Simulation summary

| Crystal | Space group | Functional | Energy of formation [eV per atom] |
|---|---|---|---|
| YLu2F3Br6 | C2/m | rev-vdW-DF2 | -2.83 |